Calculated properties

Crystal, Symmetry, Case, Method, Remark, Surface energy [J/m2]
(11-21) trigonal Zn4SrTe5 surface, P3m1, -, r2SCAN+rVV10, -, 0.29
(001) monoclinic Be3Mo2B2 surface, C2/m, -, r²SCAN, -, 2.32
(111) beta-zirconium monosilicide surface, Cmcm, -, r²SCAN, -, 1.61
(01-12) trigonal AlSrSiH surface, P3m1, -, r²SCAN, may be polar, 0.97
(111) cubic TlTcZr2 surface, Fm-3m, -, r²SCAN, -, 1.30
(101) orthorhombic MoNaN2 surface, Pbca, -, r²SCAN, -, 0.81
BaAg4Ga2, I4/mmm, (211) surface, r²SCAN, perhaps lowered by a distortion, 0.53
(010) orthorhombic Al2Fe3La surface, Cmmm, -, r²SCAN, -, 1.59
(11-1) monoclinic Al18Ni9Mn8W surface, C2/m, -, r²SCAN, -, 1.65
(001) tetragonal TcSc2 surface, I4/mmm, -, r²SCAN, -, 0.80
(0001) trigonal LiGeSbTe3 surface, P3m1, -, r2SCAN+rVV10, -, 0.40
(010) triclinic CoCa16Si7O32 surface, P1, -, r²SCAN, -, 0.98
(001) tetragonal HgTb5Se4 surface, I4/m, -, r2SCAN+rVV10, -, 0.88
Ag2CdSnSe4, Pm, (001) surface, r2SCAN+rVV10, -, 0.31
(012) orthorhombic AuEr2 surface, Pnma, -, r²SCAN, -, 1.31
(103) tetragonal Al2Ga2Ce surface, I4/mmm, -, r²SCAN, -, 0.86